First-principles data

r2SCAN run on CuGaTeS [Cc] finished: theoretical E_g = 0.9 eV
r2SCAN run on Bi6CoO12 (bismuth cobalt oxide) [P-1] finished: density = 8.83 g/cm3, signed distance to the hull of all other phases (positive above) = 95 meV atom⁻¹, atomisation energy per atom = 3.88 eV/atom
r2SCAN run on SrIrIn4 intermetallic [Pmma] finished: E_form = -0.5 eV/atom
r²SCAN+rVV10 run on Mg2Sn2SbP3 [C2] finished: cell volume per atom = 27 Å3/atom
r2SCAN run on Zr3Hg [Pm-3n], (221) surface finished: surface energy per unit area = 1.9 J/m^2
r²SCAN+rVV10 run on Rb2InGe4As7 [Cm] (remark: without scattering by electrons) finished: a-axis lattice thermal conductivity at 300 K (r2SCAN, phonon BTE) = 0.38 W m⁻¹ K⁻¹, b-axis lattice thermal conductivity at 300 K from the Boltzmann transport equation with r2SCAN = 3.28 W m⁻¹ K⁻¹, κ_L along c at 300 K (r2SCAN-BTE) = 0.94 W m⁻¹ K⁻¹, average lattice thermal conductivity κ_L at 300 K without isotope scattering (Boltzmann transport equation, r2SCAN) = 1.56 W m⁻¹ K⁻¹, maximum directional lattice thermal conductivity at 300 K from the Boltzmann transport equation with r2SCAN = 3.28 W m⁻¹ K⁻¹
r2SCAN run on Hf3TaRu4 intermetallic [P4/mmm] finished: G = 95 GPa, modulus of elasticity in tension = 250 GPa
Boltzmann equation in r²SCAN+rVV10 run on Ca3SbBO3 [P63/mmc] finished: relative coherence contribution to the lattice thermal conductivity at 300 K (BTE, r2SCAN) = 8.39 %, ratio of κ_L in the most conductive direction to that in the least conductive at 300 K (Boltzmann transport, r²SCAN) = 1.28, smallest principal value of the lattice thermal conductivity tensor at 300 K from the Boltzmann transport equation with r²SCAN = 2.87 W m⁻¹ K⁻¹, ⟨Γ/ω⟩ (phonon BTE, r2SCAN, 300 K) = 3.97 %, mean phonon thermal conductivity κ_ph at 300 K calculated using r2SCAN with van der Waals corrections = 3.13 W m⁻¹ K⁻¹
r2SCAN run on Ca3Ge9B36C [R3m] finished: magnetic moment = 0.0 μB per atom
r2SCAN run on CaBeO2 (calcium beryllium oxide) [P3_121] finished: density = 3.21 g/cm3, signed distance to the hull of all other phases (positive above) = 33 meV atom⁻¹, atomisation energy per atom = 5.96 eV/atom
derived from AMSET without the carriers' screening of phonons (r²SCAN's bands fitted to HSE06's, with spin-orbit coupling), and from the phonons' Boltzmann equation (r²SCAN) run on CuBe2GaSe4 (copper beryllium gallium selenide) [I-42m] finished: ZT_max (p-type, T = 600 K, κ_ph scaled from 300 K) = 0.101
r2SCAN run on Ca2InGe2 [P4/mbm] finished: net transport spin polarization along the majority-spin direction = 0.00 %, ħω_p (minimum over directions) = 3.09 eV, max. eigenvalue of the ω_p tensor = 4.06 eV, ρ_0λ = 22.1 10⁻¹⁶ Ω m², resistivity times electron mean free path along the axis where the product is smallest = 21.1 10⁻¹⁶ Ω m², ρλ along the worst axis = 24.5 10⁻¹⁶ Ω m²
HSE06+D3 run on Te4O9 [R-3] finished: magnetic moment = 0.0 μB per atom
Meep, on r²SCAN with the gap of HSE06 run on tetragonal LiInO2 finished: polarization extinction ratio (PER) of the wire grid at 193 nm = 13.3 dB, WGP transmittance at 193 nm = 48 %
r²SCAN+rVV10 run on TlCaPO4·6H2O [Pmn2_1] finished: E_form = -1.5 eV/atom
r²SCAN, from the Fermi surface run on Zr4Ni3Rh [Pmm2] finished: average plasma frequency = 3.35 eV